LiZrSe<sub>2</sub> (space group No. 164), +0.75% uniaxial deformation along [0001] / HSE06 / atomic volume: 20 Å³ per atom